Formula	Space group	System	Theory	Remark	Result
PdNiZnIn intermetallic	F-43m	-	r²SCAN	-	volume 14.7 Å³/atom
MgGeO3 (magnesium metagermanate)	-	slab cut parallel to the (110) plane, about 8 Å thick, with S for the outermost O	GGA-PBEsol	-	ionization energy 5.89 eV
Mo2C (dimolybdenum carbide)	P-31m	copper substituting for molybdenum, 1 in 18	r2SCAN-L	doubtful: it includes the strain energy of another functional's geometry	substitution energy 1.24 eV
barium bismuth oxide Ba5Bi2O2	C2/m	-	r2SCAN+D3(BJ)-ATM	-	theoretical band gap 1.24 eV